Sc₆SiSe₅ [C2/m], (010) face, film thickness 5.7 Å / PBEsol / E_vac − EF: 3.1 eV
RuPSe [P2₁/c], (010) face, film thickness 11.8 Å / MS1 / VBM depth below vacuum: 4.8 eV
Nb2Si [I4/mcm] / HSE06 (remark: doubtful: it includes the strain energy of another functional's geometry) / E_f: -0.7 eV atom⁻¹
Ir₄LaCaAs₄ [P4/mmm] / r2SCAN / cell volume per atom: 19 A^3/atom
ZnRh₃La₂Ge₄ [P4̄m2], neutral V_Ge (site 3 of 3), 30-atom cell, μi = μi(pure element) / PET-OMat-S (machine-learned potential) / energy of formation: 1.6 eV
Ti6Al3C2N [P6322] / vdW-DF-cx (remark: doubtful: it includes the strain energy of another functional's geometry) / E_f: -1.0 eV atom⁻¹
MnS₂O₆F₂ [P3̄], neutral V_S, supercell of 33 atoms / rVV10 (remark: doubtful: the result may have an error that comes from the set-up or the analysis) / maximum site-projected spin moment: 2.611 Bohr magnetons
Ir5Rh [Amm2], (110) surface, 5.8 Å film / HSE06 / E_vac − EF: 5.0 eV
V3Mn2Al2 [R-3m], neutral Al vacancy, 28-atom cell, from the pure elements / r2SCAN (remark: doubtful: the cells may be in different spin or electronic states, so their differences needn't come from the stated change) / energy of formation: 2.9 eV
ZnMoF6 [R-3], (11-20) surface, 13.0 Å film / r2SCAN / electron affinity χ: 6.1 eV
ZnBeTe₂ [Cm], neutral V_Te (site 1 of 4), supercell of 32 atoms / DD-RSH-CAM / calculated width of the largest electronic gap close to EF: 2.502 eV / calculated ε(lowest unoccupied) − ε(highest occupied): 2.502 eV
GeBi2Te4 [R-3m], Si substituting for Bi, 1 in 8 / SevenNet-l3i5 (machine-learned potential) (remark: doubtful: it includes the strain energy of another functional's geometry) / substitution energy: 1.0 eV
SnTiF6 [C2/c], neutral Sn-on-Ti antisite, 48-atom cell / r²SCAN+D3(BJ) / calculated width of the largest electronic gap close to EF: 3.015 eV / calculated ε(lowest unoccupied) − ε(highest occupied): 3.015 eV
CaRuNiSi2 [I-4m2], Zr substituting for Ca, 1 in 5 / HSE06 / substitution energy: -0.4 eV
Co8PdS8 [I4/mmm] / r2SCAN / DOS near EF (about ±0.4 eV): 0.483 states/eV per atom
GaYI₄ [C2/m], neutral Y_Ga, supercell of 36 atoms / rVV10 / calculated ε(lowest unoccupied) − ε(highest occupied): 0.000 eV
Mg12Zn2AlGa [P4/mmm] / r2SCAN / DOS near EF (about ±0.4 eV): 0.350 states/eV per atom
CoPt2Ni [R-3m] / MACE-MPA-0 (machine-learned potential) (remark: without LO-TO splitting) / highest phonon wavenumber at q = 0 (without LO–TO splitting): 228 1/cm
W5Mo4 [C2/m] / HISS / DOS near EF (about ±0.2 eV): 0.322 states/eV per atom
fluorite-type In₂Pt, Li_In, substitution level 1/16 / r2SCAN / DOS near EF (about ±0.4 eV): 0.370 states/eV per atom
ordered W₀.₅Mo₀.₅Ge₂ [Cmmm] / r²SCAN+SOC / DOS near EF (about ±0.4 eV): 0.210 states/eV per atom
Al₂Pd₂Ti₃ [R3̄m] / r2SCAN / a-axis length: 4.431 Å / lattice constant c: 19.45 Å
CoC₁₄N₂H₁₈O₅ [Pm], F_O (site 1 of 5), substitution level 1/5 / r2SCAN / total spin moment per cell: 2 Bohr magnetons / maximum site-projected spin moment: 2.412 Bohr magnetons
Te₂SeSO₈ [Cm] / HSE06 / cell volume per atom: 16 A^3/atom
GeSiO4 [Pc] / LAK / CBM effective mass: 0.53 mₑ
MgCN₂ [P6₃/mmc] / HSE06 / E_f: -0.6 eV atom⁻¹; vs experimental value: MgCN2 (R-3m): formation enthalpy = -61 kcal/mol (298 K)
AlZnPS [R3m] / HSE06 / cell volume per atom: 20 A^3/atom
PbTe2 [Pa-3], (001) surface, 7.6 Å film / PBEsol / VBM depth below vacuum: 4.4 eV
half-Heusler RhZrSb, Pb_Sb, doped with 25% lead / MGGAC / calculated width of the largest electronic gap close to EF: 1.026 eV / calculated ε(lowest unoccupied) − ε(highest occupied): 0.000 eV
Cu₂RhTa [I4̄m2], neutral Rh_Cu (site 1 of 2), supercell of 36 atoms / r2SCAN / average outward breathing displacement of the defect's nearest neighbours: 0.012 Å / maximum atomic displacement in the host lattice: 0.064 Å
Ag3CuCl4 [I-42m] / PBEsol / a-axis length: 5.737 Å / lattice constant c: 11.41 Å
Cd2ZnTe3 [P1], Se substituting for Te (site 6 of 6), 1 in 12 / HSE06 (remark: doubtful: it includes the strain energy of another functional's geometry) / substitution energy: -0.3 eV